1. *N2H4 + *Cl → *NH2NH + *HCl on Ir(111): harmonic transition-state theory on RPBE//rev-vdW-DF2 log10 of the backward rate constant in s⁻¹ (300 °C, per site at unit coverages) 12.6